First-principles data

inverse spinel Mg2SnO4 (Imma); rigid-ion Morse (force field); bulk modulus: 141 GPa
InFeO3 (Pm-3m); PET-OMat-S (machine-learned potential); bulk modulus: 135 GPa
Cu2FeSiTe4 (Fmm2); SevenNet-0 (machine-learned potential); bulk modulus: 49 GPa
MgO (Fm-3m); PBE+U; bulk modulus: 151 GPa [experiment: bulk modulus = 167 GPa (room temperature or extrapolated to static limit)]